Crystal; Symmetry; Functional; Result
Rb₂MnU₂S₆; C2/m, monoclinic; r²SCAN+rVV10; "avg. Bader charge (Rb) 0.82 e; avg. Bader charge (Mn) 1.30 e; avg. Bader charge (U) 2.09 e; avg. Bader charge (S) -1.19 e"
BaMnFeF7; P21/c; HSE; theoretical direct band gap 2.87 eV